First-principles data

Compound & Space group & Method & Remark & ΔEf [eV atom⁻¹] \\
\hline
MAX-phase Nb₂GeC & - & DFT-LDA & - & -0.7 \\
V3Rh2Pt & P4/mmm & r2SCAN meta-GGA & - & -0.5 \\
CsLiTe (cesium lithium telluride) & #187 & MACE-MPA-0 (machine-learned potential) & - & -1.1 \\
CsTlSiCl₅Br & #44 & HSE06 hybrid DFT & - & -1.4 \\
CoPt5Cu6 & P-62m & DFT (PBEsol) & - & -0.1 \\
Cu₂HgBrCl₂I & #1 & DFT (PBEsol) & - & -0.5 \\
BeCdGeSO3 & P1 & r2SCAN meta-GGA & - & -1.7 \\
Zn₂Ga₂O₅ (zinc gallium oxide) & #160 & vdW-DF-cx & doubtful: it includes the strain energy of another functional's geometry & -1.8 \\
MgSc₂N (magnesium scandium nitride) & #166 & HSE06 hybrid DFT & - & -1.0 \\
Y₂AsO₂ & #139 & SCAN+rVV10 & - & -3.0 \\
ZrTi₅O₃ (zirconium titanium oxide) & #157 & r2SCAN meta-GGA & - & -1.9 \\
SnGeSeTe & P21/m & DFT-LDA & - & -0.2 \\